Crystal & Symmetry & Method & Excess enthalpy over a mechanical mixture of Imm2 In2GaAs3 and Imm2 Al2GaAs3 [meV per atom] \\
\hline
Al3InGa2As6 & P1 & GGA-PBEsol & 3.286 \\
AlIn3Ga2As6 & P1 & GGA-PBEsol & 3.434 \\